{"formula": "bare Ru(0001)", "case": "reaction CoCp(CO)2 → C7H4CoO2* + H* (by C-H scission; CoCp(CO)2 = dicarbonyl(cyclopentadienyl)cobalt) at a full inhibitor layer of acetylacetone (enol) (bound by Hacac → C5H7O2* + ½ H2; 2.5 per nm²), 1.57 nm² cell", "xc": "r2SCAN+rVV10", "remark": "the inhibitors move aside, over an unknown barrier", "partial charge of the reacting Ru atom at the transition state from Bader analysis [e]": 0.09, "partial charge of the reacting C atom at the transition state from Bader analysis [e]": -0.20, "partial charge of the reacting H atom at the transition state from Bader analysis [e]": -0.02}
{"formula": "SiO2/Si(110) structure after nitridation", "case": "Si atom (bonded to 1 O at 1.61 Å, 1 N at 1.78 Å and 2 Si at 2.32 to 2.40 Å; 1.8 Å from the defect's centre; 0.7 Å into the Si from the interface) at an N dangling bond (backed by two Si) (charge +1; 0.2 Å into the Si from the interface) in a stack", "xc": "HSE06 ΔSCF", "remark": "atoms' shifts narrowly missed their lab check; one small model of the interface; the defect has rebonded away from its first site; the frozen core made Si's shifts 12% too large in test molecules", "ΔBE(Si 2p) vs. the interior mean of defect-free Si [eV]": 1.96}
{"formula": "the reaction SiBrI3* → SiBrI2* + I* on Si-terminated tetragonal WSi2(112)", "xc": "RPBE//rev-vdW-DF2", "remark": "an adsorbate has partly split", "activation energy (Ea) relative to the adsorbed reactant state [eV]": 0.03}
{"formula": "the gas-phase ion-pair formation e⁻ + La(NH2) → La⁺ + NH2⁻ + e⁻", "xc": "r2SCAN-D4//ωB97X-D3(BJ)", "remark": "not checked against measurements; an atom's spin-orbit lowering may be too small", "0 K thermochemical limit for the reaction [eV]": 8.83}